Calculated properties

at 0 K, the Pockels tensor gives claudetite II (As2O3) a maximum rij^S of 0.00 pm/V, a constant-strain n³r normalised by the permittivity along the field for the most favourable direction of 0.00 pm/V and a max. n³r^S of 0.00 pm/V. at 0 K, r²SCAN+rVV10 predicts that monoclinic Na4SnO3 (#9) has a maximum rij^S of 4.28 pm/V, a max. n³r^S of 26.9 pm/V and a constant-strain n³r normalised by the permittivity along the field for the most favourable direction of 3.66 pm/V.